Calculated properties

When diffusive transport of fluorine along the Σ3[11̄0](111) symmetric tilt GB in tungsten (bcc) is calculated with RPBE (remark: the same calculation in r2SCAN missed its lab check), the diffusion barrier of interstitial F along [11̄0] is 0.46 eV and the diffusion barrier of interstitial F along [112̄] is 0.46 eV.